Calculated properties

formula, case, functional, remark, result
interstitial O near the interface of amorphous HfO2 on amorphous InGa3Zn2O8, "6.3 Å into the amorphous InGa3Zn2O8 from interface 1, bonded to 1 Ga + 1 O at charge +1, bonded to 1 Ga + 1 In + 2 Zn at charge -2, Fermi level at the VBM of amorphous InGa3Zn2O8, against O2 molecules", DFT (r2SCAN), one site in one model; not checked against measurements, formation energy (charge +1) 0.17 eV; formation energy (charge 0) 0.59 eV
SiH3SiH2SiH2 on Ni/Si-terminated NiSi(111) in the presence of preadsorbed CO (8.6 × 10¹⁴ cm⁻²), 1.16 nm² surface supercell, rev-vdW-DF2, "this method missed its lab check on clean surfaces; the surface itself rearranges; the layer rearranges into a higher form than its reference, and a lower one may exist", formation energy (against SiH4(g) and H2(g)) -0.42 eV; change in adsorption energy from the clean surface (positive if weaker) 0.63 eV
CH2C(O)CHCCH adsorbed on Al/Ir-terminated IrAl(110) precovered with 11.7 Al per nm², 1.02 nm² cell, rev-vdW-DF2, this method missed its lab check on clean surfaces; the surface itself rearranges, "formation energy (against CH4(g), H2O(g) and H2(g)) 4.25 eV; change in adsorption energy from the clean surface (positive if weaker) -0.81 eV"
vacancy on the Ga site near the interface of HfO2 and GaN (0001), "interface 1 between Ga-polar GaN (0001) and HfO2, 3.5 Å into the GaN, site with 4 N bonds, ε_F at VBM of GaN, α-Ga reference", hybrid DFT (HSE06), one site in one model; includes a wider rearrangement of the stack; a hybrid's energy for a metal is a doubtful reference; not checked against measurements, formation energy (charge +1) 5.64 eV
CH3CH2CH2CH(ads) on Ir(100), -, r²SCAN+rVV10//rev-vdW-DF2, the same calculation in rev-vdW-DF2 missed its lab check, formation energy (against CH4(g) and H2(g)) 2.02 eV
C_i near the Al2O3/4H-SiC(0001) interface, "4.4 Å into the amorphous Al2O3 from interface 2, the C face, (000-1), of 4H-SiC against Al2O3, bonded to 1 Al + 2 O at charge +2, bonded to 3 Al + 1 O at charge -2, Fermi level at the VBM of 4H-SiC, against graphite", HISS, one site in one model; includes a wider rearrangement of the stack; not checked against measurements, formation energy (charge +2) 0.60 eV; formation energy (charge 0) 4.25 eV; formation energy (charge -1) 6.40 eV
CCCHO(ads) on Rh(100), -, rev-vdW-DF2, this method missed its lab check, "formation energy (against CH4(g), H2O(g) and H2(g)) 3.53 eV"
oxygen adatom on Si-terminated NbSi2(10-12) bearing 13.7 preadsorbed Si atoms per square nanometre, 1.53 nm² surface supercell, r²SCAN+rVV10//rev-vdW-DF2, the same calculation in rev-vdW-DF2 missed its lab check on clean surfaces; the layer has a lower arrangement that the search missed, formation energy (against H2O(g) and H2(g)) -1.43 eV